formula; space group; system; theory; remark; result
sinoite (Si2ON2); -; chlorine on the nitrogen site, optimal growth conditions for doping, Cl at -1.8 eV and N at -2.3 eV on a chemical-potential scale where the pure elements are 0; r2SCAN with HSE06 band edges; "not converged with the cell's size; not checked against measurements"; "formation energy with Fermi level at valence band top (charge +2) -0.59 eV; formation energy with Fermi level at valence band top (charge +1) 2.60 eV; formation energy with Fermi level at valence band top (charge 0) 4.99 eV; formation energy with Fermi level at valence band top (charge -1) 9.09 eV; formation energy with Fermi level at valence band top (charge -2) 13.67 eV; formation energy with Fermi level in mid gap 4.99 eV"
In-Ga-Zn oxide (amorphous, 5:1:6 metal atomic ratio); -; "In atom (bonded to 5 O; 3.23 Å from the defect) at an O vacancy holding two H (charge +2; as one H on metal and a hydroxyl; the missing O was bonded to 1 In, 1 Ga and 1 Zn; nearest metals Zn at 1.7 Å, Ga at 2.0 Å, In at 2.8 Å, Zn at 3.3 Å and Zn at 3.3 Å)"; HSE06 on r2SCAN geometries; "such values missed their lab check, which had only other elements; a learned potential made the glass"; quadrupole coupling C_Q of ¹¹⁵In 198 MHz
bare Ru(0001) slab; -; "reaction Ru(EtCp)(dmpd) → C14H19Ru* + H* (by C-H scission; Ru(EtCp)(dmpd) = (2,4-dimethylpentadienyl)(ethylcyclopentadienyl)ruthenium) at a full inhibitor layer of pyridine (bound by pyridine → pyridine*; 2.5 per nm²), less one molecule per cell,, slab cell with a surface area of 1.57 nm²"; r2SCAN+rVV10; an unconfirmed saddle; "reacting C-H distance at the transition state 1.39 Å; reacting H-Ru distance at the transition state 1.70 Å; reacting C-Ru distance at the transition state 2.31 Å"
Rh2As; Fm-3m; -; r2SCAN + Boltzmann transport; this method missed its lab check; "electron mean free path at 295 K, as ρλ over the phonon-limited resistivity 23.2 nm; current-weighted electron mean free path at 295 K 23.6 nm"
hydrogenated amorphous silicon carbonitride (SiCN:H) with 39% H (modelled as Si36N22C28H54); -; reaction Si-N + HF → Si-F + H-N of one molecule with one Si-N bond, at one 1.73 Å bond picked as typical, with the attacked Si bonded to 1 H and 3 N, and the leaving N to 3 Si at angles of 100° and 131° to the bond, with the molecule beside it, before it reacts; r2SCAN+rVV10; the glass is a bond-switching model; "Bader charge of the attacked Si 2.99 e; Bader charge of the leaving N -2.30 e; Bader charge of the molecule's F -0.80 e; Bader charge of the transferred H 0.71 e"
fluorinated w-ZnO(10-10) (11.9 F/nm²); -; reaction Zn(py)* + pyridine(g) → Zn(py)2* (py = pyridine) at a top Zn atom (originally bonded to 4 F and 1 O), A = 1.34 nm² per surface cell; rev-vdW-DF2//r2SCAN+rVV10; "not checked against measurements; a state may be metastable; the surface is metastable, as it has a lower form"; reaction energy of the ligand's uptake -1.41 eV
ZrB2; P6/mmm; interstitial W; optB86b-vdW on r2SCAN geometries; "not checked against measurements; may not be converged with the cell's size; it pushes an atom of B off its site"; solution energy (against bulk W) 12.44 eV
W; Im-3m; Nb on W's site at the 1/2⟨111⟩ edge dislocation, dislocation with b = 1/2⟨111⟩ lying along ⟨112⟩ in the (110) slip plane, defect–image distance 7.7 Å along the line; DFT-PBEsol; -; "distance from Nb to its nearest atom (in the bulk) 2.74 Å; Löwdin charge of Nb (in the bulk) 0.08 e"
the gas-phase ion-pair formation e⁻ + Ta(tBu)Cl4 → Ta(tBu)Cl3⁺ (rearranged) + Cl⁻ + e⁻; -; -; PBE0-D3(BJ)//ωB97X-D3(BJ); not checked against measurements; thermochemical threshold energy at 0 K 6.57 eV
the gas-phase dissociative ionization e⁻ + SiMe2(NMe2) → SiMe2 + NMe2⁺ + 2 e⁻; -; -; ωB97M-V//ωB97X-D3(BJ); "not checked against measurements; a ground state's spin is unsure; the ion is taken intact, though it has a lower isomer"; thermochemical threshold energy at 0 K 11.59 eV
gas-phase dissociative ionization e⁻ + AlMe3(NMe3) → AlMe2(NMe3)⁺ + CH3 + 2 e⁻; -; -; ωB97M-V//ωB97X-D3(BJ); not checked against measurements; thermochemical threshold energy at 0 K 8.32 eV
cubic GaP; -; titanium at an interstitial site; DFT-HSE06; "a lower state may be missing; this method missed its lab check on levels"; "zero phonon line (electron capture at charge +2) 1.56 eV; relaxation energy (electron capture at charge +2) 0.13 eV; mean phonon energy (electron capture at charge +2) 32 meV; lower bound on the Huang Rhys factor (electron capture at charge +2) 4.0; classical barrier to nonradiative capture (electron capture at charge +2) 3.95 eV; emission peak if radiative (electron capture at charge +2) 1.43 eV"
CH2 adsorbed on Ir(111) precovered with 3.9 C per nm²; -; 1.03 nm² cell; r2SCAN+rVV10//rev-vdW-DF2; "the same calculation in rev-vdW-DF2 missed its lab check on clean surfaces; an adsorbed state may be short-lived; the search may have missed a lower arrangement of the layer"; "formation energy (against CH4(g) and H2(g)) 0.94 eV; change in adsorption energy from the clean surface (positive if weaker) 0.30 eV"
protonolysis reaction CuCl(g) + CH3OH(g) → Cu(CH3O)(g) + HCl(g); -; -; collision-limit rate theory on PW6B95-D3(BJ)//ωB97X-D3(BJ); "the same calculation in ωB97M-V missed its lab check on rates; no saddle was found, and the real rate may be far lower; the pair may be trapped as a complex"; "log10 of an upper bound on the rate constant in cm³ molecule⁻¹ s⁻¹ (100 °C, high-pressure limit) -27.7; log10 of an upper bound on the rate constant in cm³ molecule⁻¹ s⁻¹ (200 °C, high-pressure limit) -23.8; log10 of an upper bound on the rate constant in cm³ molecule⁻¹ s⁻¹ (300 °C, high-pressure limit) -21.2; log10 of an upper bound on the rate constant in cm³ molecule⁻¹ s⁻¹ (400 °C, high-pressure limit) -19.4"
gas-phase reaction HfCl4 + NH3 → HfCl3(NH2) + HCl; -; -; transition-state theory on CCSD(T)//PBE0-D3(BJ); "not checked against measurements; the saddle lies below the separated products; the barrier from the reactants' complex may be much higher"; "log10 of the rate per molecule in s⁻¹ under 100 Pa of the co-reactant (200 °C) -5.0; log10 of the rate per molecule in s⁻¹ under 100 Pa of the co-reactant (300 °C) -3.5; log10 of the rate per molecule in s⁻¹ under 100 Pa of the co-reactant (400 °C) -2.4"
inward hopping of H atoms at the CoSi(100) surface with Co/Si termination; -; the most weakly bound atom of an adsorbed layer of 10.3 H atoms/nm² (8 per cell), with the others left on the surface, from its most stable site on the surface to that up to 2.15 Å deep, no tunneling; RPBE + harmonic transition-state theory on rescaled rev-vdW-DF2 geometries and vibrations; "not checked against measurements; metastable, as a structure with two adatoms bonded lies lower; rough, as the saddle is mainly a motion of other atoms"; "log10 of the rate constant in s⁻¹ (200 °C) 2.7; log10 of the rate constant in s⁻¹ (300 °C) 4.5; log10 of the rate constant in s⁻¹ (400 °C) 5.8"
HfO2; Pca2_1; fluorine on the oxygen site, charge 0, spin 1/2, on the O site with 3 Hf at a mean 2.10 Å, about C1 symmetry, nucleus: Hf with 7 O at 2.06 to 2.22 Å, 3.38 Å from the atom with the most spin; DFT-HSE06; "this charge is never the stable one; the electron may be partly the host's own"; "net spin on the atom (in its Voronoi cell) 0.020 electrons; net s spin on the atom (in its PAW sphere) 0.001 electrons; net p spin on the atom (in its PAW sphere) 0.001 electrons; net d spin on the atom (in its PAW sphere) 0.019 electrons"
free-standing (111) slab of monoclinic (P21/c) ZrO2 with 5 cation layers; -; each face with 4 extra O in peroxide form per 49 Å² surface cell; r2SCAN+rVV10; not checked against measurements; "surface energy (mean of both faces, relative to the crystal and free O2 at 0 K) 2.09 J/m²; energy relative to the bulk monoclinic (P21/c) phase and free O2 at 0 K 645.8 meV per cation; energy change from the bare film (per O added as a peroxide, taking up O2, negative if favorable) 0.409 eV; magnitude of the difference between its faces' vacuum levels 0.00 eV; change in ionisation energy from the bare film (from the bulk band edge, mean of both faces) 1.20 eV"
thermal ALD of Rh on Rh(111) from Rh(C2H4)2(acac), then O2, then H2; -; doses: 10 Pa for 2 s then 100 Pa for 10 s then 100 Pa for 10 s, with 5 s purges, acac: acetylacetonate; a mean-field microkinetic model on optB88-vdW//rev-vdW-DF2 (worse than guessing on published processes); "this model missed its lab check; the model has no sink for the precursor's carbon, so any that stays limits growth"; lowest temperature of the ALD window (scanned from 50 to 400 °C) 75 °C
a-Ga-Zn-O (cation ratio Ga:Zn = 1:1); -; "O atom (neighbours Zn at 1.88 Å (which has 4 O), Zn at 1.88 Å (3 O), Zn at 1.88 Å (4 O); 3.33 Å from the defect) at an O vacancy (charge +1; the missing O was bonded to 1 Ga and 3 Zn; nearest metals Zn at 1.6 Å, Zn at 1.7 Å, Zn at 2.4 Å, Ga at 3.1 Å and Ga at 3.3 Å)"; LAK on r2SCAN geometries; "a learned potential made the glass; this form is never the stable one in HSE06"; "net s spin on the atom (in its PAW sphere) 0.005 electrons; net p spin on the atom (in its PAW sphere) 0.050 electrons"
TiN; Fm-3m; A step (close-packed, with a square microfacet) on the N-ended (111) surface, (113) vicinal, 4.3 Å terraces, step height 1 layer, no reconstruction, 2nd-lowest-energy edge termination (PBEsol, midpoint μ), min. CN = 3 at Ti, N deficit 1.3 atoms/period vs bulk + terraces; r2SCAN+rVV10 on rescaled PBEsol geometries; "run without spin, though a magnetic state lies lower; such dipoles came out smaller than the few measured ones"; step dipole moment per period (positive if it lowers the work function) 1.458 D
bare Co(0001); -; "surface Co atom (bonded to 9 Co, and to O of the adsorbate; 0.1 Å above the adsorbate-free surface's top heavy atom; one of 3 alike) beside reacted N2O (split into N2 (on Co) and O (on Co)), coverage 1.19 per nm²"; RPBE ΔSCF on r2SCAN+rVV10 geometries; "other products may be lower; about the mean of a spin-split line"; core-level Co 2p3/2 binding-energy shift (relative to the substrate's own line) 0.01 eV
CsCl-type RuAl; -; antimony on the aluminum site; DFT-PBEsol; not checked against measurements; isotropic principal value of the elastic dipole (positive if it expands the crystal) 8.3 eV
HfF4 at the OH-terminated 4H-SiC(0001) surface, one OH per topmost Si; -; molecular adsorption, coverage 1.02 nm⁻²; ωB97M-V//r2SCAN+rVV10; "not checked against measurements; an idealized termination"; adsorption energy (negative if bound) -1.83 eV
Zr2Al; I4/mcm; -; PBEsol + Boltzmann transport; "the same calculation in r2SCAN missed its lab check; the mean free path is too short for Boltzmann transport to be reliable"; "electron mean free path at 295 K, as ρλ over the phonon-limited resistivity (along a) 2.38 nm; electron mean free path at 295 K, as ρλ over the phonon-limited resistivity (along c) 2.53 nm; current-weighted electron mean free path at 295 K (along a) 2.65 nm; current-weighted electron mean free path at 295 K (along c) 2.97 nm"
amorphous Ga-Zn oxide (Ga:Zn = 2:1); -; "O atom (of a hydroxyl; neighbours Ga at 2.00 Å (which has 3 O), Ga at 2.03 Å (5 O); H at 0.967 Å; 0.97 Å from the defect) at interstitial H (charge -1; as a hydroxyl; nearest metals Ga at 2.5 Å, Ga at 2.5 Å, Zn at 2.6 Å, Zn at 2.7 Å and Ga at 3.1 Å)"; r2SCAN ΔSCF; "a learned potential made the glass; metals trap two of the electrons, and in HSE06 such forms are almost never as stable as charge +1; includes a lasting rearrangement of the glass; without the cell's charged background, about 0.2 eV higher per unit of positive charge"; core-level O 1s binding-energy shift (relative to its element's mean in the defect-free film) 0.59 eV
Er-doped wurtzite AlN with Er on 4.17% of cation sites; -; stress-free, single Al46Er2N48 special quasirandom structure, lowest-barrier path found without constraints for polarization reversal in 48 formula units; r2SCAN+rVV10; not checked against measurements; switching barrier 84.5 meV per formula unit
In-Ga-Zn oxide (amorphous, 4:2:3 metal atomic ratio); -; O atom (bonded to 2 In and 1 Ga at 1.84 to 2.17 Å), melt-quench model no. 6, without defects; r2SCAN with semicore states; "such values missed their lab check; a learned potential made the glass"; quadrupole coupling C_Q of ¹⁷O -3.63 MHz
surface reaction Al(N(CH3)2)Br(ads) → Al(N(CH3)2)(ads) + Br(ads) on Al3Ta(110) with Al termination; -; -; r2SCAN+rVV10//rev-vdW-DF2; this method puts whole depositions too far uphill; reaction energy (each species adsorbed separately) 0.85 eV
Na interstitial in hydrogenated amorphous silicon (a-Si:H, 10 at.% H); -; E_F = E_g/2 above the VBM; PBEsol on r2SCAN geometries; "not checked against measurements; a learned potential made the glass"; most stable charge state 1 e
an isolated pair of neutral Li and Sb atoms; -; lowest electronic state found, head-on collision, by centre-of-mass energy; scalar-relativistic Hartree-Fock; not checked against measurements; "distance of closest approach (at 1 eV) 1.998 Å; distance of closest approach (at 3 eV) 1.761 Å; distance of closest approach (at 10 eV) 1.399 Å; distance of closest approach (at 30 eV) 1.054 Å; distance of closest approach (at 100 eV) 0.768 Å; distance of closest approach (at 300 eV) 0.537 Å"
a-Ga-Zn-O (cation ratio Ga:Zn = 1:5); -; "O atom (bonded to 1 Ga and 3 Zn; 2.91 Å from the defect) at an O vacancy holding one H (charge -1; as H on metal; the missing O was bonded to 4 Zn; nearest metals Zn at 1.7 Å, Zn at 2.1 Å, Zn at 2.2 Å, Zn at 2.7 Å and Ga at 3.1 Å)"; DFT-r2SCAN; "such values missed their lab check; a learned potential made the glass; it may ionize in a larger cell; metals trap two of the electrons, and in HSE06 such forms are almost never as stable as charge +1"; "quadrupole coupling C_Q of ¹⁷O 2.49 MHz; field-gradient asymmetry η 0.15"